Simulation summary

compound, space group, case, functional, remark, result, measured
Pt6AuBi, Fm-3m, -, AM05+SOC, -, DOS within ~0.2 eV of E_F 0.877 states/eV per atom, -
CdZn3Pb2O8, R-3m, -, PET-OMAD-S (machine-learned potential), -, shear modulus (VRH average) 40.74 GPa; E_VRH 111.1 GPa; single-crystal elastic constant C11 210.5 GPa; single-crystal elastic constant C12 99.98 GPa; single-crystal elastic constant C13 97.07 GPa; single-crystal elastic constant C33 217.6 GPa, -
Ti6AlIn2N3, C2/m, -, PBEsol, -, DOS within ~0.4 eV of E_F 0.530 states/eV per atom; shear modulus (VRH average) 91.91 GPa; E_VRH 229.8 GPa; frequency of the highest optical mode at Γ in the computed cell 615.2 cm-1; Ti2InN–Ti2AlN mixing energy (R-3m endmembers as reference) 3.505 meV per atom; Poisson's ratio (Hill) 0.250, -
Al2B4N5As, R3, -, r²SCAN, -, single-crystal elastic constant C13 80.90 GPa; single-crystal elastic constant C33 334.7 GPa; single-crystal elastic constant C44 84.72 GPa; Poisson's ratio (Hill) 0.243; aggregate compressional wave velocity V_P 10.19 km s⁻¹; isotropic aggregate V_S 5.938 km s⁻¹, -
RbAgAlF6, C2, -, LDA, -, heat of formation -2.7 eV/atom, -
TiNbVW, F-43m, -1.5% biaxial strain in the (001) plane, PBEsol, -, average volume per atom 15 Å3/atom, -
Ti4Co7Ni, P2/m, -, r²SCAN, doubtful: the cell and its end members may not have kept one structure, TiCo2–TiNi2 mixing energy (Fd-3m endmembers as reference) 4.320 meV per atom, -
orthorhombic antimony trisulfide, -, +1% uniaxial strain along [001], r2SCAN+D3(BJ), without LO-TO splitting, highest optical phonon frequency at Γ 346 cm-1, -
Al5P3As2, R3m, -, PET-OMat-S (machine-learned potential), -, shear modulus (VRH average) 43.81 GPa; E_VRH 110.2 GPa; single-crystal elastic constant C11 141.9 GPa; single-crystal elastic constant C12 46.63 GPa; single-crystal elastic constant C13 37.68 GPa; single-crystal elastic constant C33 152.1 GPa, -
Rh2Ni2Mg3In, Fmmm, -1.5% biaxial strain in the (100) plane, r²SCAN, -, largest Rh–ligand distance in the first coordination shell 2.669 Å; out-of-plane strain ε_⊥ for the (100) orientation 1.612 %, -
Ru2Ge, Fm-3m, -, PBEsol, -, lowest optical phonon frequency at Γ (imaginary shown as negative) 159.4 cm-1, -
Sc4Co, I4/m, +1% biaxial strain in the (100) plane, r²SCAN, -, calculated bandgap energy 0.0 eV, -
Mg5S4Te, I-4m2, "+2.25% biaxial strain in the (001) plane, other dimensions held", PBEsol, -, energy relative to the unstrained structure 8.419 meV per atom; average of the two in-plane principal stresses (tension taken as positive) 2.347 GPa, -
Ga2AlNAs2, P3m1, on the lattice of In2AlNAs2, SG4, -, DOS within ~0.2 eV of E_F 0.127 states/eV per atom, -
Cd2Al, Cmmm, -, SG4, -, DOS within ~0.2 eV of E_F 0.326 states/eV per atom, -
Li2ThGeSe4, P2/m, -, r²SCAN, -, average volume per atom 24 Å3/atom, -
Ge2Sn3S7Se3, P3m1, on the lattice of Ti2Sn3S7Se3, r2SCAN+D3(BJ), -, calculated bandgap energy 0.4 eV, -
YHfAu4, P4/mmm, -, PET-OMAD-S (machine-learned potential), -, bulk modulus B 133 GPa, -
VPdS2, P-6m2, -, PBEsol, -, single-crystal elastic constant C13 75.02 GPa; single-crystal elastic constant C33 507.4 GPa; single-crystal elastic constant C44 33.63 GPa; ħω_p (directional average) 3.337 eV; intraband plasma energy for polarisation parallel to the basal plane 3.621 eV; c-axis unscreened plasma energy 2.680 eV, -
chalcopyrite silver gallium sulfide, I-42d, +1.2% uniaxial strain along [110], HSE06, -, calculated bandgap energy 2.2 eV, "unstrained AgGaS2 (chalcopyrite, I-42d): band gap = 2.68 eV"
Sc3HgGa2, P4/mmm, -, optB88-vdW, -, DOS within ~0.2 eV of E_F 0.653 states/eV per atom, -
Ta3Pt, Pm-3n, -, PBEsol, -, calculated bandgap energy 0.0 eV, "band gap = 0 eV (A15, a metal, no gap)"
Sc3AlN4, Pm-3m, -, HSE06, -, calculated bandgap energy 1.5 eV, -
Rb2AgRhH6, P-3m1, -3% biaxial strain in the (0001) plane, r²SCAN, -, calculated bandgap energy 2.7 eV, -